According to r2SCAN, Y2ScIr2 [#12] (remark: metallic, and in good metals electrons carry most of the heat) has a B/G of 3.60, a compressional wave velocity of 3.97 km/s, a transverse speed of sound of 1.79 km/s, an average sound speed v_avg of 2.02 km/s, a Debye temperature θ_D of 215 K and a κ_ph,min of 0.54 W/(m·K).
According to r2SCAN, Sc6Co5Pt [Cmmm] (remark: metallic, and in good metals electrons carry most of the heat) has a B/G of 1.64, a compressional wave velocity of 5.46 km/s, a transverse speed of sound of 3.16 km/s, an average sound speed v_avg of 3.51 km/s, a Debye temperature θ_D of 415 K and a κ_ph,min of 1.0 W/(m·K).
According to r2SCAN, La6GaSn [#123] (remark: metallic, and in good metals electrons carry most of the heat) has a B/G of 1.81, a compressional wave velocity of 3.27 km/s, a transverse speed of sound of 1.84 km/s, an average sound speed v_avg of 2.05 km/s, a Debye temperature θ_D of 194 K and a κ_ph,min of 0.39 W/(m·K).
According to r2SCAN, Ba2SrY2Cu2PtO10 [#12] has a B/G of 2.16, a compressional wave velocity of 5.26 km/s, a transverse speed of sound of 2.82 km/s, an average sound speed v_avg of 3.14 km/s, a Debye temperature θ_D of 388 K and a κ_ph,min of 1.0 W/(m·K).
According to r2SCAN, SrMg3Rh2 [#191] (remark: metallic, and in good metals electrons carry most of the heat) has a B/G of 2.14, a compressional wave velocity of 4.67 km/s, a transverse speed of sound of 2.51 km/s, an average sound speed v_avg of 2.80 km/s, a Debye temperature θ_D of 303 K and a κ_ph,min of 0.71 W/(m·K).
At the r2SCAN level, Sc2Sn5 [#59] (remark: metallic, and in good metals electrons carry most of the heat) shows a B/G of 1.71, a compressional wave velocity of 4.23 km/s, a transverse speed of sound of 2.43 km/s, an average sound speed v_avg of 2.70 km/s, a Debye temperature θ_D of 277 K and a κ_ph,min of 0.60 W/(m·K).
At the r2SCAN level, CuAgAl2 [#63] (remark: metallic, and in good metals electrons carry most of the heat) shows a B/G of 4.62, a compressional wave velocity of 4.65 km/s, a transverse speed of sound of 1.91 km/s, an average sound speed v_avg of 2.16 km/s, a Debye temperature θ_D of 261 K and a κ_ph,min of 0.78 W/(m·K).
At the r2SCAN level, CoIrSb2 [#164] (remark: metallic, and in good metals electrons carry most of the heat) shows a B/G of 1.72, a compressional wave velocity of 4.34 km/s, a transverse speed of sound of 2.48 km/s, an average sound speed v_avg of 2.76 km/s, a Debye temperature θ_D of 313 K and a κ_ph,min of 0.75 W/(m·K).